We ran DD-r2SCAN on substitutional C neighboring Cl at an interstitial site in c-elemental silicon (total spin moment of 0 μB in the +1 charge state and 1 μB in the 0 charge state) and found that its charge-state transition level (0/+1) referenced to the VBM is 0.86 eV and its charge-state transition level (0/+1) under the CBM is 0.29 eV.
We ran DD-r2SCAN on substitutional Al neighboring the vacancy in cubic diamond (carbon) (total spin moment of 1 μB in the 0 charge state and 2 μB in the -1 charge state) and found that its charge-state transition level (-1/0) referenced to the VBM is 1.47 eV and its charge-state transition level (-1/0) under the CBM is 4.11 eV.
We ran HSE06 on Ag on Al's site in Al7BN8 [Cm] (an ordered alloy, on the 4b site with 4 N neighbours at a mean 1.90 Å) (remark: less sure for a partly filled d or f shell; the host's gap may be too narrow) and found that its charge-state transition level (0/+2) referenced to the VBM is 1.24 eV, its charge-state transition level (0/+2) under the CBM is 3.81 eV, its charge-state transition level (-1/0) referenced to the VBM is 1.69 eV, its charge-state transition level (-1/0) under the CBM is 3.36 eV, its charge-state transition level (-2/-1) referenced to the VBM is 2.20 eV and its charge-state transition level (-2/-1) under the CBM is 2.84 eV.
We ran HSE06 on Au at an interstitial site in alpha-gallium sesquioxide (remark: a lower state may be missing; spin-orbit coupling matters here, and is left out; less sure for a partly filled d or f shell; an unsure finite-size correction; the host's gap may be too narrow; the guest may have taken a host atom's site; this method missed its lab check) and found that its charge-state transition level (+4/+5) referenced to the VBM is 1.08 eV and its charge-state transition level (+4/+5) under the CBM is 3.55 eV.
When a Zn-for-Y substitution in C-type yttrium sesquioxide (at the Y site with 6 O neighbors (average distance 2.28 Å), spin moment 0 μB in the -1 charge state and 1 μB in the -2 charge state) is calculated with HSE06 (remark: it has rearranged away from the named sites; one charge is never the lowest (negative U); the host itself traps this carrier about as well), the charge-state transition level (-2/-1) referenced to the VBM is 5.54 eV and the charge-state transition level (-2/-1) under the CBM is 0.12 eV.
We ran HSE06 on Ta on Hf's site next to interstitial H in HfZrO4 [Pc] (net spin 1 μB at charge -1 and 0 μB at charge -2, in a metastable form at charge -1) and found that its charge-state transition level (-2/-1) referenced to the VBM is 4.71 eV and its charge-state transition level (-2/-1) under the CBM is 0.91 eV.
When a Nb-for-Ga substitution in ordered Ga0.875Al0.125As [F-43m] (ordered alloy, Wyckoff position 4a, coordinated by 4 As at an average distance of 2.46 Å) is calculated with r2SCAN with HSE06 band edges (remark: spin-orbit coupling matters here, and is left out; less sure for a partly filled d or f shell), the charge-state transition level (0/+1) referenced to the VBM is 0.36 eV and the charge-state transition level (0/+1) under the CBM is 1.13 eV.
When P at an interstitial site in cubic lanthanum sesquioxide [Ia-3] is calculated with DD-RSH-CAM (remark: a lower state may be missing; r2SCAN misplaces the host's 4f levels; the host's gap may be too wide; this method missed its lab check), the charge-state transition level (+1/+3) referenced to the VBM is 4.15 eV, the charge-state transition level (+1/+3) under the CBM is 2.06 eV, the charge-state transition level (-1/+1) referenced to the VBM is 4.30 eV, the charge-state transition level (-1/+1) under the CBM is 1.92 eV, the charge-state transition level (-3/-1) referenced to the VBM is 4.58 eV and the charge-state transition level (-3/-1) under the CBM is 1.64 eV.
We ran PBEsol on r2SCAN geometries on an extra Y atom in H-free amorphous silicon oxycarbide with 9% C (lowest-energy site per supercell, averaged over supercells) (remark: not checked against measurements; the glass is a bond-switching model) and found that its charge-state transition level (0/+1) referenced to the VBM is 3.52 eV.
When a Bi-for-Se substitution in ordered Mg0.5Zn0.5Se [P-4m2] (ordered phase of the alloy) is calculated with r2SCAN+rVV10 with HSE06 band edges (remark: spin-orbit coupling matters here, and is left out; the host's gap may be too narrow; this method missed its lab check), the charge-state transition level (0/+1) referenced to the VBM is 1.00 eV, the charge-state transition level (0/+1) under the CBM is 1.94 eV, the charge-state transition level (-1/0) referenced to the VBM is 1.83 eV and the charge-state transition level (-1/0) under the CBM is 1.11 eV.
When C at an interstitial site in alpha-aluminum(III) oxide (minimum-energy configuration at every charge state) is calculated with DD-r2SCAN (remark: a doubtful state; not checked against measurements), the charge-state transition level (-2/-1) referenced to the VBM is 6.71 eV, the ∂(ε(-1/-2) − E_VBM)/∂P is 17 meV/GPa and the linear pressure coefficient of E_CBM − ε(-1/-2) is 33 meV/GPa.
We ran r2SCAN+rVV10 on an adatom of Ni on free-standing monolayer WSe2 (2H) under 4% biaxial tension (remark: the same atoms are lower as another defect; such values missed their lab check) and found that its charge-state transition level (0/+1) referenced to the VBM is -0.13 eV, its charge-state transition level (0/+1) under the CBM is 1.24 eV and its ε(+1/0) − E_vac is -5.53 eV.
When Pd on B's site in cubic BAs [F-43m] is calculated with G0W0@r2SCAN + r2SCAN relaxation energies (remark: less sure for a partly filled d or f shell; not converged with the cell's size; not checked against measurements), the charge-state transition level (0/+1) referenced to the VBM is 0.58 eV and the charge-state transition level (-1/0) referenced to the VBM is 1.36 eV.
We ran HISS on a Si-for-Hf substitution in ferroelectric orthorhombic hafnium(IV) oxide (M_tot = 0 μ_B at q = 0, M_tot = 1 μ_B at q = -1, metastable state at q = 0) (remark: this method missed its lab check) and found that its charge-state transition level (-1/0) referenced to the VBM is 5.58 eV and its charge-state transition level (-1/0) under the CBM is 1.39 eV.
We ran HSE06 on P on Si's site next to interstitial O in beta-Si3N4 [P63/m] (net spin 0 μB at charge +1 and 1 μB at charge 0, in a metastable form at charge 0) (remark: the pair isn't bound at some charges) and found that its charge-state transition level (0/+1) referenced to the VBM is 4.07 eV and its charge-state transition level (0/+1) under the CBM is 1.69 eV.
We ran DD-PBE0 on r2SCAN geometries on an extra Be atom in organosilicate glass (SiCOH) with CH2 as a quarter of its bridges (mean over cells' lowest sites) (remark: not checked against measurements; the glass is a bond-switching model) and found that its charge-state transition level (0/+2) referenced to the VBM is 4.10 eV.
We ran DD-RSH-CAM on Mo at an interstitial site in rhombohedral lanthanum aluminium oxide (remark: a lower state may be missing; the guest may have taken a host atom's site; less sure for a partly filled d or f shell; r2SCAN misplaces the host's 4f levels; the host's gap may be too wide; this method missed its lab check) and found that its charge-state transition level (+4/+5) referenced to the VBM is 2.53 eV, its charge-state transition level (+4/+5) under the CBM is 3.89 eV, its charge-state transition level (+2/+4) referenced to the VBM is 3.23 eV and its charge-state transition level (+2/+4) under the CBM is 3.18 eV.
When a P-for-Al substitution in wurtzite aluminium nitride (M_tot = 1 μ_B at q = +1, M_tot = 0 μ_B at q = 0, metastable state at q = +1) is calculated with HSE06 (remark: one charge is never the lowest (negative U)), the charge-state transition level (0/+1) referenced to the VBM is 3.16 eV and the charge-state transition level (0/+1) under the CBM is 2.43 eV.
When an interstitial Rh atom in Si-rich hydrogenated amorphous silicon nitride (a-SiN:H) containing 13 at.% H (lowest-energy site per supercell, averaged over supercells) is calculated with r2SCAN+rVV10 on r2SCAN geometries (remark: not checked against measurements; the glass is a bond-switching model), the charge-state transition level (0/+1) referenced to the VBM is 0.83 eV and the charge-state transition level (-1/0) referenced to the VBM is 0.97 eV.
When Si-for-Sn substitution in suspended single-layer SnS with puckered (phosphorene-like) structure is calculated with r2SCAN+rVV10+SOC (remark: the same atoms are lower as another defect; one charge is never the lowest in HSE06 (negative U); an unsure charge correction; such values missed their lab check), the charge-state transition level (-2/-1) referenced to the VBM is 2.01 eV, the charge-state transition level (-2/-1) under the CBM is -0.22 eV and the ε(-1/-2) − E_vac is -2.95 eV.
When interstitial C next to interstitial H in 4H-SiC [P63mc] (net spin 0 μB at charge +1 and 1 μB at charge 0) is calculated with HSE06, the charge-state transition level (0/+1) referenced to the VBM is 1.36 eV and the charge-state transition level (0/+1) under the CBM is 1.78 eV.
We ran HSE06 on a P-for-N substitution neighboring a vacancy on the Ga sublattice in wurtzite gallium mononitride (total spin moment of 0 μB in the -1 charge state and 1 μB in the -2 charge state) (remark: the same atoms are lower as another defect) and found that its charge-state transition level (-2/-1) referenced to the VBM is 2.40 eV and its charge-state transition level (-2/-1) under the CBM is 0.81 eV.
We ran r²SCAN on an extra Sn atom in silicon-rich hydrogenated amorphous silicon nitride (SiN:H) with 13% H (mean over cells' lowest sites) (remark: not checked against measurements; the glass is a bond-switching model; charge or spin leaves the guest in some cells; a charge between them is left out, as it didn't stay on the guest; inside a band) and found that its charge-state transition level (+2/+4) referenced to the VBM is -0.71 eV.
When Ba on W's site in WO3 [P21/c] is calculated with DD-RSH-CAM, the charge-state transition level (-2/0) referenced to the VBM is 2.34 eV, the charge-state transition level (-2/0) under the CBM is 1.52 eV, the charge-state transition level (-4/-2) referenced to the VBM is 2.86 eV and the charge-state transition level (-4/-2) under the CBM is 1.00 eV.
When F adatom on free-standing monolayer 2H-WTe2 is calculated with HSE06 (remark: one charge is never the lowest in HSE06 (negative U); such values missed their lab check), the charge-state transition level (0/+1) referenced to the VBM is 0.51 eV, the charge-state transition level (0/+1) under the CBM is 1.02 eV, the ε(+1/0) − E_vac is -4.49 eV, the charge-state transition level (-1/0) referenced to the VBM is 0.47 eV, the charge-state transition level (-1/0) under the CBM is 1.06 eV and the ε(0/-1) − E_vac is -4.53 eV.
We ran HISS on Ga on Si's site next to interstitial H in zinc-blende SiGe [F-43m] (an ordered alloy, net spin 1 μB at charge -1 and 0 μB at charge -2, in a metastable form at charge -1) (remark: one charge is never the lowest (negative U); the pair isn't bound at some charges; this method missed its lab check) and found that its charge-state transition level (-2/-1) referenced to the VBM is 0.65 eV and its charge-state transition level (-2/-1) under the CBM is 0.70 eV.
We ran DD-r2SCAN on a F-for-O substitution neighboring a F-for-O substitution in wurtzite beryllium monoxide (minimum-energy configuration at every charge state) (remark: not checked against measurements) and found that its charge-state transition level (-2/0) referenced to the VBM is 9.63 eV, its ∂(ε(0/-2) − E_VBM)/∂P is 29 meV/GPa and its linear pressure coefficient of E_CBM − ε(0/-2) is 22 meV/GPa.
We ran DD-RSH-CAM on W at an interstitial site in cristobalite-like germanium(IV) selenide [I-42d] (remark: a lower state may be missing; spin-orbit coupling matters here, and is left out; less sure for a partly filled d or f shell; this method missed its lab check) and found that its charge-state transition level (-4/-3) referenced to the VBM is 2.48 eV and its charge-state transition level (-4/-3) under the CBM is 0.37 eV.
We ran HISS on a P-for-Si substitution neighboring a P-for-Si substitution in alpha-quartz silicon(IV) oxide (M_tot = 1 μ_B at q = -1, M_tot = 0 μ_B at q = -2, metastable state at q = -2) (remark: one charge is never the lowest (negative U); it has rearranged away from the named sites; this method missed its lab check) and found that its charge-state transition level (-2/-1) referenced to the VBM is 7.23 eV and its charge-state transition level (-2/-1) under the CBM is 1.74 eV.
We ran r2SCAN with HSE06 band edges on Si at an interstitial site in ordered In0.25Al0.75P [P-43m] (ordered phase of the alloy) (remark: a lower state may be missing; the guest may have taken a host atom's site; a charge may not be stable; the host's gap may be too narrow) and found that its charge-state transition level (-1/0) referenced to the VBM is 2.36 eV and its charge-state transition level (-1/0) under the CBM is 0.04 eV.
When a Ba-for-Zr substitution in monoclinic zirconium(IV) oxide [P2_1/c] (total spin moment of 1 μB in the +1 charge state and 0 μB in the 0 charge state) is calculated with HISS (remark: the same atoms are lower as another defect; this method missed its lab check), the charge-state transition level (0/+1) referenced to the VBM is 1.21 eV and the charge-state transition level (0/+1) under the CBM is 4.93 eV.
When a Br-for-O substitution in ferroelectric lithium metaniobate [R3c] is calculated with r2SCAN with HSE06 band edges + a polaron self-interaction correction (remark: the host's gap is unsure; this method missed its lab check), the charge-state transition level (0/+1) referenced to the VBM is 4.33 eV and the charge-state transition level (0/+1) under the CBM is 0.70 eV.